orthorhombic Ti<sub>2</sub>ZrN (Cmmm) / TM / density of states within about 0.4 eV of the Fermi level: 0.594 states/eV per atom
Ca8As5Se (I-4), neutral Ca vacancy (site 1 of 2), 28-atom cell, from the pure elements / PET-OMAD-S (machine-learned potential) / formation energy: 3.5 eV